Computed values

r²SCAN+U run on BiCoSbO6 (P42nm) finished: rms displacement along one axis at 298 K (Bi) = 0.057 Å, rms displacement along one axis at 298 K (Co) = 0.068 Å, rms displacement along one axis at 298 K (Sb) = 0.055 Å, rms displacement along one axis at 298 K (O) = 0.081 Å
r2SCAN run on V₂Sr₂BaO₈ (R-3m, no. 166) finished: energy of formation = -3.1 eV per atom